{"compound": "Y2AlCoIr2", "space_group": "C2/m, no. 12", "method": "MACE-MPA-0 (machine-learned potential)", "transverse sound velocity vt of the polycrystalline aggregate [km/s]": 2.146, "Debye temperature from elastic wave velocities [K]": 276.0}
{"compound": "Nb2V3Ru3", "space_group": "Cmmm, no. 65", "method": "PET-OMat-S (machine-learned potential)", "transverse sound velocity vt of the polycrystalline aggregate [km/s]": 3.189, "Debye temperature from elastic wave velocities [K]": 432.9}
{"compound": "Nb4PdPt3Ge4", "space_group": "Pm", "method": "PET-OMat-S (machine-learned potential)", "transverse sound velocity vt of the polycrystalline aggregate [km/s]": 2.421, "Debye temperature from elastic wave velocities [K]": 319.6}
{"compound": "La4Sc4Ge4CN", "space_group": "Cmmm, no. 65", "method": "PET-OMAD-S (machine-learned potential)", "transverse sound velocity vt of the polycrystalline aggregate [km/s]": 2.670, "Debye temperature from elastic wave velocities [K]": 315.1}
{"compound": "Ni2Pt2Al5Si3", "space_group": "Fmm2, no. 42", "method": "MACE-MPA-0 (machine-learned potential)", "transverse sound velocity vt of the polycrystalline aggregate [km/s]": 2.715, "Debye temperature from elastic wave velocities [K]": 363.4}
{"compound": "Fe2Co2Pd4AsP3", "space_group": "Fmm2, no. 42", "method": "MACE-MPA-0 (machine-learned potential)", "transverse sound velocity vt of the polycrystalline aggregate [km/s]": 2.625, "Debye temperature from elastic wave velocities [K]": 373.6}
{"compound": "TaVPt2", "space_group": "C2/m, no. 12", "method": "SevenNet-0 (machine-learned potential)", "transverse sound velocity vt of the polycrystalline aggregate [km/s]": 1.388, "Debye temperature from elastic wave velocities [K]": 187.6}
{"compound": "Hf3TiMo4N4", "space_group": "I4mm, no. 107", "method": "DFT (r2SCAN)", "transverse sound velocity vt of the polycrystalline aggregate [km/s]": 3.695, "Debye temperature from elastic wave velocities [K]": 522.2}
{"compound": "Na3AgAu2C6", "space_group": "C2/m, no. 12", "method": "DFT (r2SCAN)", "transverse sound velocity vt of the polycrystalline aggregate [km/s]": 2.168, "Debye temperature from elastic wave velocities [K]": 274.2}
{"compound": "Cr3Mo3Ge2", "space_group": "R32, no. 155", "method": "SevenNet-l3i5 (machine-learned potential)", "transverse sound velocity vt of the polycrystalline aggregate [km/s]": 2.824, "Debye temperature from elastic wave velocities [K]": 395.4}
{"compound": "Rb2Li2ZnCdSe4", "space_group": "C222, no. 21", "method": "PET-OMAD-S (machine-learned potential)", "transverse sound velocity vt of the polycrystalline aggregate [km/s]": 1.810, "Debye temperature from elastic wave velocities [K]": 205.2}
{"compound": "Co2Ni3Al3", "space_group": "Amm2", "method": "EAM (force field)", "remark": "doubtful: it relaxed to a cell whose proportions differ from the given one's by over 8%", "transverse sound velocity vt of the polycrystalline aggregate [km/s]": 3.342, "Debye temperature from elastic wave velocities [K]": 492.0}
{"compound": "Zr8MoWGe6", "space_group": "I-42m", "method": "DFT (r2SCAN)", "transverse sound velocity vt of the polycrystalline aggregate [km/s]": 3.089, "Debye temperature from elastic wave velocities [K]": 387.8}
{"compound": "Y6Mg3ZnGa2", "space_group": "Cm, no. 8", "method": "SevenNet-l3i5 (machine-learned potential)", "transverse sound velocity vt of the polycrystalline aggregate [km/s]": 1.996, "Debye temperature from elastic wave velocities [K]": 229.1}
{"compound": "Na4AlGaF10", "space_group": "C2/m, no. 12", "method": "SevenNet-0+D3(BJ) (machine-learned potential)", "transverse sound velocity vt of the polycrystalline aggregate [km/s]": 2.866, "Debye temperature from elastic wave velocities [K]": 406.7}
{"compound": "Fe2Pt2Ni3", "space_group": "I4/mmm, no. 139", "method": "DFT (PBEsol)", "transverse sound velocity vt of the polycrystalline aggregate [km/s]": 2.465, "Debye temperature from elastic wave velocities [K]": 358.4}